Computed values

r²SCAN run on Ga2ZnCo4Fe4Ti [I-4m2, no. 119], (116) surface plane finished: γ_surf = 1.99 J/m^2
r²SCAN+U run on MgWO4 [C2/m] finished: ρ = 5.60 g/cm3, formation energy ΔE_cp relative to the most competing phases = 54 meV/atom; vs experiment: MgWO4 (P2/c): density = 6.89 g/cm³
r²SCAN run on ScZnGaGe [Pmmm] finished: total magnetic moment per atom = 0.00 μB/atom
r²SCAN run on Be3Au2Pd [P4mm, no. 99] finished: B_0 = 154 GPa
GGA-PBEsol run on MnPaC2 [P4/nmm, no. 129] finished: formation energy = -0.34 eV atom⁻¹
HSE run on Cs2CdGeTe4 [I-42m] finished: calculated band-gap energy = 1.42 eV
r²SCAN run on TaSn3O8 [Immm, no. 71] finished: B_0 = 183 GPa
r²SCAN+rVV10 run on SnNaCl3 [R3c, no. 161] finished: static k value = 9.8